Relaxed structures from a DFT study of an As vacancy near the interface of pseudomorphic In0.5Al0.5As on In0.5Ga0.5As(001)

They can include metastable forms and reference structures, such as a clean host or a free molecule. Learned potentials proposed many of the starting structures, and made any amorphous part.

A periodic cell (Al24As95Ga24In48, charge +1), relaxed in r2SCAN:
191
Lattice="11.8138 0 0 0 11.8138 0 0 0 35.1779" pbc="T T T"
As 4.31 1.51 0.699
As 10.218 1.507 0.676
As 1.601 4.48 0.686
As 7.512 4.478 0.689
As 4.316 7.434 0.67
As 10.217 7.407 0.695
As 1.612 10.394 0.681
As 7.511 10.39 0.688
In 0 0.036 2.164
In 5.908 0.033 2.175
Ga 2.953 2.991 2.16
Ga 8.866 2.986 2.154
In 0.002 5.938 2.176
In 5.907 5.953 2.158
Ga 2.957 8.899 2.153
Ga 8.859 8.894 2.157
As 1.597 1.512 3.624
As 7.509 1.513 3.624
As 10.224 4.448 3.627
As 4.318 4.461 3.618
As 1.602 7.421 3.622
As 7.505 7.419 3.625
As 4.317 10.357 3.627
As 10.225 10.359 3.621
Ga 2.954 0.022 5.087
Ga 8.863 0.022 5.086
In 0.001 2.974 5.107
In 5.907 2.98 5.099
Ga 2.956 5.932 5.086
Ga 8.861 5.928 5.087
In 0.001 8.883 5.103
In 5.907 8.881 5.107
As 4.319 1.486 6.556
As 10.224 1.482 6.561
As 1.601 4.455 6.558
As 7.506 4.453 6.56
As 4.317 7.391 6.562
As 10.225 7.391 6.558
As 1.599 10.36 6.559
As 7.507 10.361 6.559
In 0.001 0.007 8.039
In 5.908 0.009 8.037
Ga 2.956 2.963 8.018
Ga 8.861 2.961 8.02
In 0.001 5.915 8.038
In 5.908 5.915 8.039
Ga 2.955 8.869 8.021
Ga 8.862 8.869 8.019
As 1.6 1.486 9.494
As 7.506 1.486 9.495
As 4.317 4.424 9.495
As 10.224 4.424 9.495
As 1.6 7.392 9.496
As 7.507 7.393 9.495
As 4.318 10.331 9.495
As 10.224 10.33 9.495
In 0.001 2.947 10.972
In 5.908 2.948 10.971
Ga 2.956 5.901 10.955
Ga 8.861 5.902 10.953
In 0.001 8.855 10.971
In 5.907 8.854 10.973
Ga 2.955 11.808 10.953
Ga 8.862 11.808 10.954
As 4.317 1.456 12.429
As 10.225 1.456 12.432
As 1.6 4.425 12.431
As 7.505 4.426 12.431
As 4.319 7.361 12.434
As 10.224 7.364 12.43
As 1.599 10.333 12.431
As 7.507 10.332 12.431
Ga 2.956 2.932 13.886
Ga 8.861 2.935 13.886
In 0.001 5.889 13.903
In 5.908 5.884 13.913
Ga 2.954 8.841 13.886
Ga 8.863 8.841 13.887
In 0.001 11.793 13.908
In 5.907 11.795 13.904
As 1.601 1.459 15.368
As 7.505 1.46 15.365
As 4.317 4.386 15.372
As 10.224 4.397 15.363
As 1.597 7.367 15.365
As 7.509 7.368 15.367
As 4.317 10.303 15.363
As 10.224 10.301 15.369
In 0.001 2.924 16.836
Ga 2.953 5.872 16.813
Ga 8.866 5.876 16.818
In 0 8.826 16.846
In 5.908 8.831 16.838
Ga 2.956 11.779 16.818
Ga 8.858 11.782 16.816
In 5.907 2.91 16.852
As 4.318 1.41 18.318
As 10.218 1.435 18.296
As 1.598 4.403 18.304
As 7.51 4.404 18.301
As 4.312 7.334 18.292
As 10.221 7.335 18.314
As 1.607 10.304 18.307
As 7.508 10.307 18.305
Al 2.957 2.91 19.742
Al 8.86 2.911 19.747
Al 2.956 8.801 19.75
In 0.004 5.864 19.788
In 5.912 5.873 19.767
Al 8.855 8.817 19.758
In 5.902 11.738 19.802
In 11.808 11.769 19.76
As 1.611 1.433 21.221
As 7.51 1.441 21.228
As 4.305 4.383 21.223
As 10.191 4.389 21.247
As 7.505 7.348 21.249
As 10.215 10.282 21.228
As 1.62 7.341 21.255
As 4.33 10.199 21.268
Al 2.951 11.713 22.635
In 11.797 2.894 22.668
In 5.942 2.957 22.68
Al 3 5.872 22.702
Al 8.83 5.869 22.72
In 11.813 8.812 22.698
Al 8.854 11.76 22.673
In 5.895 8.71 22.813
As 4.355 1.368 24.077
As 10.216 1.417 24.142
As 1.584 4.431 24.161
As 7.464 4.425 24.221
As 10.209 7.343 24.17
As 1.621 10.28 24.16
As 7.501 10.299 24.16
As 4.35 7.164 24.346
Al 2.675 2.596 25.275
Al 8.849 2.903 25.574
Al 2.999 8.816 25.615
Al 8.826 8.807 25.619
In 11.791 11.738 25.603
In 11.765 5.861 25.667
In 5.941 11.78 25.658
In 5.786 5.523 26.01
As 1.56 1.468 27.088
As 7.46 1.544 27.09
As 10.141 4.416 27.087
As 7.457 7.333 27.073
As 1.568 7.404 27.073
As 4.298 10.326 27.086
As 10.156 10.334 27.082
In 5.795 3.353 28.18
Al 2.997 0.048 28.533
Al 8.83 0.055 28.54
In 11.77 2.995 28.53
In 5.949 8.893 28.533
Al 8.846 5.958 28.572
In 11.793 8.934 28.581
Al 2.717 6.244 28.851
As 4.356 1.686 29.814
As 10.212 1.497 30.006
As 1.582 4.457 30.005
As 7.464 4.46 29.957
As 10.215 7.424 30.021
As 1.619 10.413 30.003
As 7.503 10.397 30.01
As 4.362 7.479 30.091
In 5.894 0.157 31.377
Al 2.997 2.994 31.438
Al 8.831 2.992 31.431
In 0.004 0.046 31.499
In 5.943 5.91 31.52
In 11.796 5.968 31.525
Al 8.857 8.913 31.475
Al 2.954 8.964 31.51
As 1.622 1.546 32.912
As 7.503 1.536 32.922
As 4.303 4.458 32.944
As 10.191 4.45 32.922
As 7.513 7.445 32.944
As 1.612 7.45 32.943
As 10.216 10.37 32.942
As 4.335 10.46 32.898
Al 8.855 0.044 34.389
Al 2.958 0.065 34.394
In 0.004 2.998 34.407
In 5.91 2.991 34.427
Al 2.957 5.953 34.403
Al 8.861 5.95 34.4
In 5.903 8.941 34.394
In 11.811 8.905 34.435

A periodic cell (Al24As95Ga24In48, charge -2, net moment 1 μB), relaxed in r2SCAN:
191
Lattice="11.8138 0 0 0 11.8138 0 0 0 35.1779" pbc="T T T"
As 4.305 1.519 0.679
As 10.202 1.512 0.667
As 1.591 4.469 0.666
As 7.495 4.474 0.672
As 4.312 7.437 0.651
As 10.211 7.415 0.684
As 1.6 10.385 0.674
As 7.497 10.382 0.664
In 5.899 0.034 2.134
In 11.804 0.039 2.131
Ga 2.945 2.991 2.13
Ga 8.85 2.99 2.127
In 0 5.936 2.139
In 5.9 5.955 2.125
Ga 2.952 8.894 2.126
Ga 8.851 8.899 2.128
As 1.591 1.508 3.614
As 7.498 1.508 3.613
As 4.312 4.464 3.607
As 10.219 4.452 3.614
As 1.597 7.415 3.613
As 7.5 7.417 3.614
As 4.313 10.36 3.614
As 10.218 10.363 3.611
Ga 2.95 0.021 5.069
Ga 8.857 0.024 5.07
In 5.902 2.981 5.077
In 11.81 2.975 5.085
Ga 2.953 5.931 5.071
Ga 8.859 5.929 5.069
In 5.904 8.883 5.085
In 11.811 8.883 5.08
As 4.316 1.488 6.551
As 10.222 1.485 6.555
As 1.598 4.451 6.554
As 7.504 4.451 6.553
As 4.317 7.392 6.556
As 10.224 7.393 6.553
As 1.597 10.356 6.554
As 7.505 10.358 6.555
In 0.001 0.009 8.03
In 5.907 0.011 8.028
Ga 2.955 2.962 8.014
Ga 8.862 2.962 8.014
In 0.002 5.916 8.03
In 5.909 5.916 8.031
Ga 2.955 8.868 8.015
Ga 8.863 8.869 8.014
As 1.602 1.484 9.495
As 7.508 1.485 9.496
As 4.321 4.423 9.495
As 10.228 4.424 9.495
As 1.602 7.391 9.497
As 7.509 7.392 9.496
As 4.321 10.33 9.494
As 10.227 10.33 9.496
In 0.006 2.949 10.977
In 5.913 2.949 10.977
Ga 2.961 5.9 10.96
Ga 8.867 5.901 10.958
In 0.006 8.855 10.977
In 5.912 8.855 10.978
Ga 2.959 11.807 10.957
Ga 8.866 11.808 10.96
As 4.325 1.452 12.434
As 10.232 1.455 12.437
As 1.607 4.424 12.439
As 7.514 4.426 12.437
As 4.327 7.36 12.438
As 10.232 7.361 12.436
As 1.606 10.332 12.437
As 7.513 10.332 12.438
Ga 2.967 2.929 13.902
Ga 8.871 2.935 13.903
In 0.01 5.889 13.924
In 5.918 5.886 13.928
Ga 2.964 8.84 13.903
Ga 8.872 8.84 13.902
In 0.01 11.794 13.925
In 5.916 11.795 13.925
As 1.612 1.458 15.379
As 7.516 1.463 15.377
As 4.335 4.381 15.377
As 10.236 4.393 15.377
As 1.611 7.367 15.378
As 7.52 7.368 15.379
As 4.329 10.298 15.377
As 10.236 10.297 15.378
Ga 2.971 5.864 16.835
Ga 8.878 5.875 16.848
Ga 2.969 11.777 16.848
Ga 8.873 11.781 16.841
In 0.017 2.923 16.87
In 5.925 2.917 16.885
In 0.014 8.827 16.875
In 5.921 8.828 16.872
As 4.33 1.416 18.329
As 10.235 1.427 18.312
As 1.618 4.404 18.318
As 7.529 4.407 18.327
As 4.336 7.313 18.307
As 10.242 7.328 18.327
As 1.62 10.303 18.326
As 7.522 10.313 18.318
Al 2.974 2.912 19.785
Al 8.89 2.913 19.789
In 0.023 5.856 19.833
In 5.928 5.862 19.833
Al 2.976 8.784 19.773
Al 8.875 8.817 19.781
In 0.016 11.776 19.812
In 5.92 11.756 19.837
As 7.52 1.46 21.248
As 4.343 10.202 21.249
As 10.234 10.274 21.246
As 1.623 1.443 21.251
As 4.324 4.368 21.264
As 10.25 4.358 21.278
As 1.643 7.329 21.276
As 7.536 7.355 21.266
Al 8.876 5.849 22.735
In 0.022 8.801 22.745
Al 2.976 11.712 22.663
Al 8.874 11.774 22.698
In 0.063 2.914 22.801
In 5.933 2.922 22.784
Al 2.998 5.844 22.776
In 5.921 8.753 22.824
As 4.337 1.32 24.105
As 10.202 1.433 24.17
As 7.5 4.445 24.222
As 10.254 7.31 24.198
As 1.62 10.293 24.177
As 7.537 10.31 24.177
As 1.714 4.344 24.276
As 4.366 7.234 24.307
Al 2.996 8.82 25.646
Al 8.889 8.831 25.634
In 11.771 11.74 25.637
In 5.996 0.02 25.696
Al 3.071 2.727 25.702
Al 8.809 2.896 25.654
In 0.057 5.838 25.693
In 5.885 5.725 25.992
As 1.522 1.401 27.078
As 10.18 4.42 27.093
As 1.677 7.334 27.134
As 7.556 7.421 27.12
As 4.309 10.35 27.091
As 10.168 10.326 27.115
As 7.315 1.695 27.195
In 4.767 3.613 27.657
Al 8.77 0.123 28.481
In 11.81 2.968 28.537
Al 2.954 0.046 28.56
Al 3.101 5.905 28.649
Al 8.803 5.875 28.609
In 0.014 8.852 28.556
In 5.928 8.893 28.557
As 4.322 1.72 29.782
As 7.31 4.309 29.784
As 10.178 1.517 29.998
As 1.578 4.481 30.013
As 10.189 7.407 30.014
As 1.596 10.369 30.013
As 7.498 10.428 30
As 4.349 7.456 30.095
In 5.867 0.206 31.313
Al 8.766 3.068 31.345
In 11.79 0.046 31.444
Al 2.952 2.973 31.406
In 5.999 5.866 31.395
Al 8.843 8.919 31.444
In 11.791 5.957 31.48
Al 2.961 8.936 31.487
As 1.588 1.526 32.915
As 7.502 1.552 32.892
As 4.3 4.473 32.896
As 10.164 4.463 32.906
As 1.605 7.434 32.939
As 7.5 7.428 32.916
As 10.201 10.378 32.931
As 4.325 10.476 32.876
In 5.892 8.938 34.328
Al 2.945 0.06 34.37
Al 8.834 0.056 34.352
In 5.891 3.001 34.359
In 11.787 3.003 34.358
Al 2.962 5.938 34.366
Al 8.851 5.957 34.371
In 11.805 8.902 34.389

A periodic cell (Al24As95Ga24In48, charge -1), relaxed in HSE06:
191
Lattice="11.8138 0 0 0 11.8138 0 0 0 35.1779" pbc="T T T"
As 10.221 1.499 0.646
As 1.58 4.453 0.638
As 7.526 4.469 0.636
As 4.319 7.404 0.649
As 1.607 10.379 0.647
As 7.501 10.366 0.643
As 4.319 1.508 0.662
As 10.222 7.391 0.652
In 0.002 0.026 2.12
In 5.908 0.019 2.123
Ga 2.945 2.981 2.114
Ga 8.863 2.979 2.112
In 0.005 5.925 2.127
In 5.923 5.932 2.114
Ga 2.96 8.886 2.115
Ga 8.861 8.881 2.111
As 1.591 1.501 3.601
As 7.5 1.501 3.595
As 10.229 4.443 3.601
As 4.323 4.451 3.588
As 1.594 7.41 3.596
As 7.502 7.409 3.601
As 4.322 10.351 3.602
As 10.228 10.352 3.593
Ga 2.954 0.015 5.063
Ga 8.862 0.016 5.059
In 0 2.968 5.08
In 5.905 2.97 5.07
Ga 2.959 5.925 5.058
Ga 8.863 5.921 5.063
In 0 8.876 5.074
In 5.909 8.875 5.079
As 4.321 1.483 6.545
As 10.226 1.48 6.547
As 1.596 4.45 6.544
As 7.498 4.446 6.544
As 4.321 7.389 6.548
As 10.228 7.389 6.547
As 1.592 10.354 6.547
As 7.501 10.356 6.546
In 0 0.007 8.028
In 5.908 0.008 8.028
Ga 2.955 2.962 8.011
Ga 8.86 2.961 8.012
In 0.002 5.914 8.028
In 5.908 5.913 8.028
Ga 2.954 8.867 8.013
Ga 8.862 8.868 8.012
As 1.593 1.488 9.494
As 7.499 1.487 9.496
As 4.32 4.426 9.496
As 10.227 4.426 9.495
As 1.593 7.393 9.497
As 7.499 7.394 9.495
As 4.32 10.333 9.496
As 10.227 10.334 9.496
Ga 2.953 -0.001 10.962
Ga 8.861 -0.001 10.963
In 0.001 2.952 10.98
In 5.907 2.953 10.98
Ga 2.954 5.905 10.964
Ga 8.859 5.906 10.964
In 0 8.86 10.98
In 5.907 8.858 10.981
As 4.32 1.464 12.443
As 10.227 1.464 12.445
As 1.594 4.431 12.446
As 7.496 4.435 12.447
As 4.319 7.37 12.446
As 10.225 7.372 12.444
As 1.591 10.341 12.444
As 7.5 10.339 12.444
Ga 2.956 2.942 13.916
Ga 8.861 2.945 13.912
In 5.902 5.897 13.939
In 11.812 5.898 13.929
Ga 2.952 8.851 13.912
Ga 8.86 8.851 13.915
In 5.907 11.805 13.93
In 11.812 11.804 13.935
As 1.592 1.472 15.394
As 7.499 1.473 15.39
As 4.319 4.401 15.402
As 10.226 4.409 15.39
As 1.589 7.381 15.39
As 7.498 7.381 15.395
As 4.319 10.315 15.389
As 10.225 10.314 15.398
In 0.001 2.941 16.883
In 5.918 2.934 16.895
Ga 2.941 5.885 16.86
Ga 8.86 5.888 16.862
In 5.905 8.848 16.886
In 11.812 8.84 16.889
Ga 2.956 11.795 16.86
Ga 8.857 11.8 16.864
As 4.315 1.447 18.342
As 10.22 1.458 18.339
As 4.319 7.339 18.327
As 10.219 7.35 18.346
As 1.601 10.319 18.342
As 7.495 10.333 18.348
As 1.572 4.432 18.354
As 7.519 4.416 18.353
Al 2.958 2.947 19.792
Al 8.885 2.939 19.833
In 5.904 5.874 19.833
Al 2.952 8.804 19.791
Al 8.85 8.831 19.801
In 0.001 11.798 19.815
In 11.772 5.873 19.875
In 5.901 11.797 19.85
As 1.601 1.482 21.253
As 7.497 1.497 21.285
As 4.312 4.388 21.285
As 1.608 7.34 21.29
As 7.515 7.344 21.281
As 4.319 10.245 21.261
As 10.217 10.302 21.252
As 10.202 4.388 21.382
In 11.803 8.819 22.737
Al 2.95 11.762 22.66
Al 8.873 11.81 22.701
In 0.091 2.949 22.838
In 5.941 2.986 22.823
Al 2.973 5.863 22.78
In 5.911 8.777 22.782
Al 8.759 5.85 22.851
As 4.351 1.347 24.11
As 7.553 10.29 24.144
As 1.56 10.366 24.148
As 10.182 1.497 24.179
As 10.239 7.316 24.203
As 4.303 7.326 24.26
As 1.781 4.345 24.352
As 7.276 4.558 24.437
In 11.766 0.002 25.636
Al 8.785 2.986 25.622
Al 8.869 8.816 25.631
Al 2.938 8.902 25.583
In 5.972 11.753 25.616
In 0.055 5.849 25.671
Al 3.211 2.736 25.793
In 5.415 5.915 26.273
As 1.583 1.419 27.098
As 7.45 1.522 27.088
As 10.201 4.42 27.091
As 1.61 7.439 27.063
As 7.491 7.391 27.086
As 4.314 10.331 27.085
As 10.179 10.334 27.086
In 5.29 2.947 27.849
Al 3.242 6.119 28.381
Al 8.854 0.066 28.525
In 0.063 3.006 28.526
Al 8.779 5.872 28.544
In 5.98 8.929 28.563
In 11.782 8.857 28.553
Al 2.931 11.779 28.565
As 7.26 4.301 29.722
As 1.786 4.542 29.819
As 4.303 1.525 29.91
As 10.236 1.535 29.972
As 10.192 7.35 29.985
As 1.562 10.331 30.022
As 7.553 10.411 30.025
As 4.376 7.496 30.062
Al 8.757 3.026 31.297
In 5.917 0.098 31.41
Al 2.978 3.005 31.372
In 0.093 5.921 31.359
In 5.967 5.866 31.368
Al 8.88 8.871 31.446
In 11.801 0.048 31.456
Al 2.955 8.915 31.484
As 10.21 4.456 32.79
As 1.609 1.546 32.877
As 7.522 1.547 32.89
As 4.32 4.461 32.885
As 1.609 7.404 32.917
As 7.503 7.392 32.884
As 4.325 10.415 32.902
As 10.22 10.358 32.919
Al 8.854 0.037 34.348
In 11.778 2.993 34.319
Al 8.892 5.929 34.313
In 5.906 8.885 34.341
Al 2.955 0.061 34.353
In 5.907 2.992 34.36
Al 2.966 5.919 34.358
In 0.006 8.881 34.377

A periodic cell (Al24As95Ga24In48, charge -2, net moment 1 μB), relaxed in HSE06:
191
Lattice="11.8138 0 0 0 11.8138 0 0 0 35.1779" pbc="T T T"
As 4.317 7.439 0.642
As 4.31 1.521 0.67
As 10.207 1.513 0.658
As 1.588 4.472 0.657
As 7.492 4.477 0.662
As 10.216 7.415 0.676
As 1.597 10.389 0.665
As 7.493 10.385 0.654
In 5.9 0.036 2.124
In 11.805 0.041 2.123
Ga 2.946 2.993 2.122
Ga 8.85 2.992 2.118
In 0 5.938 2.131
In 5.901 5.957 2.115
Ga 2.952 8.896 2.117
Ga 8.851 8.901 2.119
As 1.587 1.51 3.607
As 7.494 1.509 3.606
As 4.318 4.466 3.601
As 10.224 4.453 3.607
As 1.593 7.417 3.606
As 7.495 7.419 3.607
As 4.318 10.361 3.607
As 10.224 10.365 3.605
Ga 2.95 0.023 5.063
Ga 8.858 0.025 5.064
In 5.902 2.982 5.072
In 11.81 2.976 5.08
Ga 2.953 5.932 5.066
Ga 8.859 5.931 5.063
In 5.904 8.884 5.08
In 11.811 8.885 5.074
As 4.321 1.489 6.547
As 7.5 4.451 6.55
As 10.229 7.394 6.549
As 10.227 1.486 6.552
As 1.594 4.451 6.551
As 4.321 7.394 6.553
As 1.593 10.357 6.551
As 7.501 10.359 6.551
In 0.001 0.009 8.027
In 5.907 0.011 8.025
Ga 2.955 2.962 8.012
Ga 8.862 2.963 8.012
In 0.002 5.917 8.026
In 5.909 5.916 8.027
Ga 2.955 8.869 8.013
Ga 8.863 8.87 8.012
As 1.597 1.484 9.494
As 7.504 1.484 9.495
As 4.325 4.424 9.495
As 10.232 4.425 9.494
As 1.598 7.39 9.496
As 7.505 7.391 9.495
As 4.326 10.331 9.494
As 10.232 10.331 9.495
In 0.005 2.948 10.977
In 5.912 2.949 10.977
Ga 2.96 5.9 10.961
Ga 8.867 5.901 10.96
In 0.005 8.855 10.976
In 5.912 8.855 10.977
Ga 2.959 11.807 10.959
Ga 8.866 11.808 10.961
As 4.329 1.453 12.436
As 10.236 1.456 12.439
As 1.603 4.423 12.44
As 7.509 4.425 12.438
As 4.33 7.361 12.441
As 10.236 7.362 12.438
As 1.602 10.331 12.439
As 7.508 10.332 12.44
Ga 2.966 2.929 13.907
Ga 8.87 2.935 13.908
In 0.009 5.888 13.925
In 5.917 5.886 13.929
Ga 2.963 8.84 13.908
Ga 8.871 8.84 13.907
In 0.009 11.794 13.927
In 5.915 11.795 13.927
As 1.606 1.456 15.384
As 7.51 1.461 15.382
As 4.338 4.382 15.382
As 10.24 4.394 15.382
As 1.605 7.365 15.383
As 7.514 7.366 15.384
As 4.332 10.299 15.382
As 10.24 10.298 15.383
Ga 2.969 5.864 16.843
Ga 8.872 11.781 16.849
In 0.015 2.922 16.875
In 5.924 2.916 16.89
Ga 8.877 5.875 16.856
In 0.013 8.826 16.88
In 5.92 8.827 16.877
Ga 2.967 11.777 16.856
As 4.332 1.418 18.336
As 10.237 1.429 18.32
As 1.613 4.4 18.325
As 7.524 4.404 18.334
As 4.338 7.315 18.314
As 10.244 7.33 18.335
As 1.615 10.3 18.333
As 7.517 10.31 18.326
Al 2.972 2.911 19.794
Al 8.888 2.913 19.797
In 0.021 5.855 19.839
In 5.926 5.862 19.838
Al 2.974 8.783 19.78
Al 8.873 8.816 19.79
In 0.014 11.775 19.817
In 5.918 11.755 19.843
As 1.618 1.441 21.255
As 7.516 1.458 21.254
As 4.324 4.369 21.269
As 10.251 4.359 21.285
As 1.638 7.327 21.281
As 7.532 7.352 21.272
As 4.344 10.202 21.254
As 10.235 10.275 21.251
Al 8.874 5.848 22.742
In 0.019 8.8 22.746
Al 2.974 11.71 22.666
Al 8.872 11.774 22.704
In 0.061 2.914 22.804
In 5.929 2.92 22.786
Al 2.993 5.842 22.781
In 5.919 8.753 22.827
As 4.337 1.319 24.105
As 10.203 1.434 24.172
As 7.495 4.439 24.226
As 10.255 7.31 24.201
As 1.615 10.291 24.178
As 7.531 10.31 24.182
As 1.71 4.341 24.278
As 4.365 7.235 24.31
Al 2.994 8.822 25.649
Al 8.888 8.831 25.635
In 11.769 11.74 25.635
In 5.996 0.025 25.697
Al 3.078 2.728 25.706
Al 8.809 2.894 25.659
In 0.059 5.84 25.692
In 5.891 5.732 25.986
As 1.516 1.402 27.073
As 10.183 4.423 27.092
As 1.675 7.335 27.135
As 7.553 7.421 27.126
As 10.171 10.326 27.114
As 4.311 10.354 27.09
As 7.309 1.7 27.2
In 4.765 3.617 27.662
Al 8.772 0.126 28.476
In 11.811 2.97 28.533
Al 2.952 0.05 28.556
Al 3.111 5.906 28.645
Al 8.804 5.873 28.611
In 0.016 8.853 28.553
In 5.924 8.897 28.555
As 4.323 1.726 29.776
As 7.305 4.304 29.776
As 10.182 1.52 29.994
As 1.577 4.484 30.007
As 10.193 7.409 30.01
As 1.593 10.372 30.009
As 7.497 10.431 29.994
As 4.352 7.461 30.093
In 5.872 0.211 31.304
Al 8.77 3.074 31.339
In 11.789 0.049 31.439
Al 2.951 2.977 31.399
In 6.001 5.868 31.386
Al 8.844 8.922 31.439
In 11.794 5.96 31.473
Al 2.961 8.942 31.483
As 1.586 1.529 32.908
As 7.502 1.557 32.884
As 4.303 4.476 32.887
As 10.17 4.466 32.9
As 1.603 7.438 32.933
As 7.498 7.43 32.908
As 10.204 10.38 32.925
As 4.331 10.482 32.867
Al 8.834 0.059 34.344
In 5.891 3.005 34.348
In 11.789 3.005 34.349
In 5.892 8.941 34.316
Al 2.946 0.063 34.361
Al 2.963 5.94 34.357
Al 8.852 5.959 34.362
In 11.805 8.904 34.38

A periodic cell (Al24As95Ga24In48, charge -3), relaxed in HSE06:
191
Lattice="11.8138 0 0 0 11.8138 0 0 0 35.1779" pbc="T T T"
As 4.302 7.443 0.643
As 4.3 1.531 0.678
As 10.191 1.514 0.661
As 1.575 4.475 0.661
As 7.461 4.472 0.678
As 10.198 7.421 0.684
As 1.581 10.391 0.676
As 7.48 10.386 0.657
In 5.889 0.039 2.121
In 11.789 0.046 2.123
Ga 2.935 2.999 2.122
Ga 8.836 2.992 2.117
In 11.801 5.942 2.127
In 5.877 5.96 2.119
Ga 2.939 8.897 2.116
Ga 8.838 8.905 2.12
As 1.576 1.512 3.611
As 7.484 1.508 3.612
As 4.302 4.469 3.612
As 10.213 4.455 3.61
As 1.582 7.416 3.612
As 7.482 7.419 3.611
As 4.309 10.363 3.61
As 10.212 10.367 3.612
Ga 2.942 0.025 5.062
Ga 8.849 0.026 5.067
In 5.894 2.985 5.071
In 11.802 2.98 5.079
Ga 2.941 5.934 5.071
Ga 8.85 5.933 5.062
In 5.896 8.888 5.079
In 11.803 8.887 5.074
As 4.314 1.49 6.549
As 10.222 1.488 6.555
As 1.586 4.451 6.557
As 7.495 4.451 6.552
As 4.315 7.396 6.556
As 10.222 7.395 6.551
As 1.588 10.357 6.553
As 7.495 10.358 6.556
In 5.904 0.014 8.024
In 11.812 0.011 8.027
Ga 2.952 2.963 8.013
Ga 8.858 2.964 8.013
In 5.906 5.918 8.027
In 11.81 5.92 8.027
Ga 2.952 8.871 8.014
Ga 8.859 8.87 8.013
As 1.597 1.483 9.496
As 7.503 1.484 9.495
As 4.325 4.424 9.495
As 10.231 4.425 9.495
As 1.597 7.39 9.497
As 7.504 7.391 9.496
As 4.325 10.332 9.494
As 10.232 10.331 9.495
In 0.007 2.95 10.977
In 5.914 2.95 10.977
Ga 2.962 5.901 10.961
Ga 8.869 5.901 10.96
In 0.007 8.857 10.977
In 5.914 8.857 10.977
Ga 2.961 11.807 10.96
Ga 8.868 11.809 10.96
As 4.334 1.452 12.435
As 10.24 1.454 12.437
As 1.606 4.423 12.439
As 7.515 4.423 12.437
As 4.335 7.361 12.438
As 10.241 7.36 12.437
As 1.607 10.33 12.438
As 7.512 10.331 12.439
Ga 2.972 2.929 13.905
Ga 8.878 2.933 13.909
In 0.017 5.889 13.928
In 5.926 5.887 13.927
Ga 2.97 8.839 13.908
Ga 8.877 8.839 13.907
In 0.017 11.795 13.927
In 5.923 11.795 13.929
As 1.616 1.456 15.38
As 7.521 1.459 15.38
As 4.349 4.381 15.373
As 10.25 4.391 15.38
As 1.616 7.364 15.381
As 7.523 7.365 15.38
As 4.342 10.297 15.38
As 10.25 10.296 15.376
Ga 2.987 5.863 16.841
Ga 8.885 11.776 16.848
In 0.028 2.921 16.878
In 5.934 2.917 16.888
Ga 8.887 5.873 16.856
In 0.024 8.827 16.88
In 5.931 8.825 16.88
Ga 2.979 11.777 16.857
As 4.349 1.415 18.33
As 10.254 1.421 18.314
As 1.638 4.395 18.315
As 7.533 4.403 18.328
As 4.353 7.312 18.314
As 10.258 7.327 18.327
As 1.627 10.301 18.327
As 7.532 10.306 18.32
Al 2.994 2.908 19.797
Al 8.9 2.905 19.787
In 0.051 5.856 19.826
In 5.942 5.86 19.849
Al 2.989 8.788 19.78
Al 8.888 8.81 19.788
In 0.032 11.774 19.828
In 5.936 11.752 19.843
As 7.534 1.451 21.246
As 10.28 4.351 21.244
As 4.363 10.204 21.248
As 10.251 10.266 21.247
As 1.645 1.436 21.256
As 4.341 4.365 21.274
As 1.652 7.335 21.271
As 7.548 7.354 21.272
Al 8.921 5.839 22.712
Al 3.005 11.708 22.681
Al 8.886 11.761 22.707
In 0.07 2.911 22.791
In 5.953 2.914 22.798
Al 3.011 5.857 22.782
In 5.925 8.75 22.841
In 0.038 8.8 22.759
As 4.361 1.319 24.123
As 10.243 1.406 24.159
As 1.697 4.356 24.248
As 7.592 4.403 24.172
As 10.269 7.303 24.195
As 1.648 10.278 24.184
As 7.539 10.31 24.186
As 4.399 7.215 24.314
Al 8.891 8.816 25.64
In 6.029 0.039 25.741
Al 3.071 2.761 25.68
Al 8.848 2.849 25.663
In 0.071 5.844 25.711
Al 3.018 8.795 25.666
In 11.796 11.722 25.651
In 5.961 5.607 25.925
As 1.526 1.417 27.069
As 10.188 4.418 27.093
As 7.539 7.393 27.093
As 10.196 10.294 27.11
As 4.314 10.356 27.097
As 7.371 1.687 27.235
As 1.677 7.332 27.167
In 4.464 3.949 27.617
Al 8.799 0.095 28.448
In 11.812 2.973 28.547
In 5.915 8.863 28.545
Al 2.963 0.075 28.566
Al 8.793 5.873 28.605
In 0.022 8.844 28.561
Al 3.027 5.883 28.76
As 4.336 1.782 29.729
As 7.293 4.298 29.767
As 10.172 1.511 29.995
As 10.169 7.421 30.017
As 1.59 10.385 30.012
As 7.479 10.427 29.98
As 1.476 4.494 30.109
As 4.321 7.484 30.127
In 5.833 0.227 31.256
Al 8.75 3.073 31.33
In 11.782 0.054 31.437
Al 2.934 2.967 31.383
In 5.981 5.867 31.367
Al 8.816 8.93 31.435
In 11.71 5.969 31.531
Al 2.95 8.967 31.504
As 1.577 1.527 32.921
As 7.478 1.544 32.871
As 4.285 4.476 32.883
As 10.113 4.456 32.945
As 1.579 7.445 32.942
As 7.478 7.427 32.913
As 10.189 10.384 32.927
As 4.323 10.505 32.882
Al 8.816 0.062 34.336
In 5.878 3.004 34.329
In 11.776 3.007 34.346
Al 2.947 5.944 34.35
In 5.877 8.945 34.308
Al 2.933 0.069 34.373
Al 8.812 5.963 34.384
In 11.788 8.912 34.381
